We ran r²SCAN with HSE06 band edges on Zr on Y's site in Y2Hf2O5Se2 (I4/mmm) (in the growth that favours it most) and found that its midgap formation energy is 0.86 eV.
When the (100) Ag3CrF7 surface (Cm) (2 F termination above F) is calculated with r²SCAN, the work function is 7.19 eV.
When the (001) orthorhombic barium fluoride surface (Pnma) (F termination above Ba, from the bulk band edges) is calculated with HSE, the valence band maximum below the vacuum level is 7.98 eV.
When a chlorine atom occupying an oxygen lattice site in Bi2MgO4 (C2/m) (Wyckoff site 4i, x = 0.38, y = 0, z = 0.55) is calculated with r²SCAN with HSE06 band edges, the zero-phonon transition energy for hole capture by the q = 0 defect is 2.90 eV, the relaxation energy for hole capture in charge state 0 is 1.19 eV, the average phonon energy for hole capture in charge state 0 is 32 meV, the lower bound on the HR factor for hole capture at charge 0 is 37.2, the classical hole capture barrier (q = 0) is 0.61 eV and the peak photon energy emitted if hole capture by the 0 charge state is radiative is 1.71 eV.